Q: What does transition-state theory on rev-vdW-DF2//r2SCAN+rVV10 (no better than guessing on published processes) give for the initial uptake of MoCl5 with no inhibitor on bare WC(0001), ending in W versus amorphous SiO2 with 4.1 OH per nm² (precursor at 10 Pa) (remark: this method missed its lab check on sticking probabilities; first steps on ideal surfaces, not a film's selectivity; one patch of a glass that a learned potential made; the slab has a lower form; this approach missed its lab check on selectivity; uptake on SiO2 may be too low; uptake on WC(0001) may be too high)?
A: The decimal log of the ratio of uptake rates on WC(0001) and on SiO2 at 250 °C is 2, the decimal log of the ratio of uptake rates on WC(0001) and on SiO2 at 400 °C is 2.5 and the decimal log of the ratio of uptake rates on WC(0001) and on SiO2 at 550 °C is 2.8.